Simulation summary

[r2SCAN+rVV10] polar o-phase (Pca21) HfO2 containing uncompensated O vacancies at a site concentration of 1.56%, clamped to the polar phase's (001) plane at 0% biaxial strain, in its own lowest orientation, Hf32O63 cell (remark: not checked against measurements): relative energy with respect to the ferroelectric Pca2_1 film = 0.0 meV per formula unit